crystal, case, method, remark, ²⁹Si A-tensor principal component of least magnitude [MHz], median-magnitude eigenvalue of A(²⁹Si) [MHz], largest-magnitude principal component of A(²⁹Si) [MHz]
β-CSi, "Mg_Si center, 3C polytype, charge -1, spin 1/2, about C3v symmetry, nucleus: Si with 4 C at 1.86 to 1.89 Å, 1.86 Å from the atom with the most spin, mean of 3 alike", HSE06, the isotropic part lacks core polarization, 26.7, 27.0, 28.7